Computed values

The band of the bend of CH bonded to two C and Hf (mixed with the C-C stretch of CH bonded to two C and Hf; the highest in wavenumber of 5 such; 2 modes per cell) at the reacting site before the step O-Hf(C5H5)(OH)2* + H2O → O-Hf(OH)3* + CpH (earlier: HfCp(NMe2)3 binds at O-H and loses NMe2 as HNMe2, then H2O replaces the grafted group's NMe2 with OH, releasing HNMe2 (twice)) on Q³ α-cristobalite SiO2(101) surface (4.9 SiOH nm⁻²) (slab model with a cell area of 1.6 nm²) was studied in r2SCAN+rVV10 (remark: such values missed their lab check in r2SCAN+rVV10), where its harmonic wavenumber (intensity-weighted mean) equals 1463 cm-1 and its harmonic wavenumber with D in place of H equals 1348 cm-1.

Within r2SCAN molecular dynamics, the recoil ejection of GaCl from the surface of Cl-for-OH exchanged (5.2 nm⁻²) reconstructed amorphous InGaZnO4 with OH (kick along the outward normal to the group GaCl as a whole with ligands that it shared with its neighbours, which has 3 Ga-O and 1 Cl-In bonds to the surface and whose Ga lies 3.27 Å below the highest atom, 1.16 nm² cell at 0 K, one trajectory after a recoil of 15.49 eV) (remark: a learned potential made the glass) is found to have a force pulling the GaCl back (at 97.3 fs) of 1.88 eV/Å, a force pulling the GaCl back (at 119.8 fs) of 1.24 eV/Å, a force pulling the GaCl back (at 145.3 fs) of 0.54 eV/Å, a force pulling the GaCl back (at 172.3 fs) of 0.08 eV/Å and a force pulling the GaCl back (at 199.3 fs) of 0.07 eV/Å.

Within LAK + Landauer transport, Si at the Σ5 (001) twist grain boundary in fcc Ir (substituting for Ir, 1.35 solute atoms per nm²) (remark: the same calculation in r2SCAN missed its lab check on pure metals' clean boundaries; may not be converged) is found to have a specific resistance added to the clean boundary's of 0.038 fΩ m², a specific resistance of 0.662 fΩ m², a mean electron reflection probability of 56.9 % and a Landauer conductance per area of 0.8593 ×10¹⁵ S/m².

The band of the symmetric C-H stretch of CH3 bonded to C (one mode per cell) at the reacting site after the step N-H* + Ru(EtCp)(dmpd) → N-Ru(EtCp)* + Hdmpd (dmpd = 2,4-dimethylpentadienyl) on β-Si3N4(0001) with 6.0 NH2 and 6.0 NH per nm² (1.5 nm² cell) was studied in r2SCAN+rVV10 (remark: such values missed their lab check in r2SCAN+rVV10; the product may have lower forms), where its harmonic wavenumber equals 3012 cm-1, its anharmonic wavenumber (Morse estimate) equals 2885 cm-1 and its harmonic wavenumber with D in place of H equals 2164 cm-1.

sphalerite-structure GaN:(Mg,Sn) with 12.5 at.% Mg and 12.5 at.% Sn relative to all cations (σ = 0, single SQS configuration, Ga36Mg6Sn6N48) was studied in r2SCAN+rVV10, where its effective coordination number of Ga equals 4.0, its mean bond length of Ga equals 1.952 Å, its effective coordination number of Sn equals 4.0, its mean bond length of Sn equals 2.054 Å, its effective coordination number of Mg equals 4.0 and its mean bond length of Mg equals 2.047 Å.

Within ωB97M-V without VV10//ωB97X-D3(BJ), gaseous SeCl(NiPr2) (name: chloro(diisopropylamido)selenium) is found to have a dipole moment of 3.28 D.

An In atom (bonded to 6 O at 2.04 to 2.35 Å) in amorphous In-Ga-Zn-O (In:Ga:Zn = 1:4:1) (melt-quench model no. 6, without defects) was studied in LAK on r2SCAN geometries (remark: such values missed their lab check, which had only other elements; a learned potential made the glass; the sign means little, as η is near 1), where its quadrupole coupling C_Q of ¹¹⁵In equals -165 MHz.

Within r2SCAN, an In atom (bonded to 6 O; 3.27 Å from the defect) at interstitial H (charge -1; as H on metal; nearest metals Zn at 1.6 Å, Ga at 1.8 Å, In at 2.8 Å, In at 3.1 Å and In at 3.3 Å) in amorphous In-Ga-Zn-O (In:Ga:Zn = 2:1:2) (remark: such values missed their lab check, which had only other elements; a learned potential made the glass; usually not the lowest form at this charge; the sign means little, as η is near 1) is found to have a quadrupole coupling C_Q of ¹¹⁵In of -148 MHz and a field-gradient asymmetry η of 0.90.

Within transition-state theory on r2SCAN+rVV10 with RPBE's prefactor, a single Mg adatom at an A step (with a square microfacet) of Co(0001) (remark: this method missed its lab check on barriers; only a scale, as the barrier is under 3 kT) is found to have a rate per path of hopping along the step's foot (25 °C) of 4.5e+11 s⁻¹, a rate per path of hopping along the step's foot (100 °C) of 6.7e+11 s⁻¹, a rate per path of hopping along the step's foot (250 °C) of 1e+12 s⁻¹ and a rate per path of hopping along the step's foot (400 °C) of 1.3e+12 s⁻¹.

the elementary step SiH4(ads) + Cl(ads) → SiH3(ads) + HCl(ads) on NiSi(111) (Ni/Si termination) precovered with 6.9 Cl atoms/nm² (periodic surface cell of 1.16 square nanometres) was studied in optB88-vdW//rev-vdW-DF2 (remark: not checked against measurements; the layer rearranges into a higher form than its reference, and a lower one may exist), where its reaction energy (each species adsorbed separately) equals 0.35 eV.

Within r2SCAN, an O atom (bonded to 1 Ga and 2 Zn; 3.01 Å from the defect) at interstitial H (charge -1; as a hydroxyl; nearest metals Zn at 2.5 Å, Zn at 2.5 Å, Zn at 3.3 Å, Zn at 3.4 Å and Zn at 3.6 Å) in amorphous gallium zinc oxide with an atomic Ga:Zn ratio of 1:5 (remark: such values missed their lab check; a learned potential made the glass; it may ionize in a larger cell; metals trap two of the electrons, and in HSE06 such forms are almost never as stable as charge +1) is found to have a quadrupole coupling C_Q of ¹⁷O of 4.98 MHz and a field-gradient asymmetry η of 0.56.

Within PBE0-D3(BJ) on r2SCAN+rVV10 geometries, one N2 molecule in Sc2O3 (amorphous) (most stable location in one simulation box, center-to-nearest-atom distance in undisturbed glass: 1.81 Å, shortest contact: N···Sc 2.25 Å) (remark: not checked against measurements; a learned potential made the glass; bonds of the glass change; for the intact gas, which may also react with the glass) is found to have a solution energy (from the free gas, negative if bound) of 2.41 eV.